Computed values

1. low-density amorphous structure of InGaZnO4 at 5.24 grams per cubic centimetre, O atom (bonded to 2 In and 2 Ga; 3.29 Å from the defect) at an O vacancy holding one H (charge +1; as H on metal; the missing O was bonded to 2 Ga and 1 Zn; nearest metals Ga at 1.8 Å, Ga at 2.1 Å, Zn at 2.7 Å, In at 3.6 Å and In at 3.9 Å): LAK on r2SCAN geometries (remark: such values missed their lab check; a learned potential made the glass; the sign means little, as η is near 1) C_Q(¹⁷O) 3.30 MHz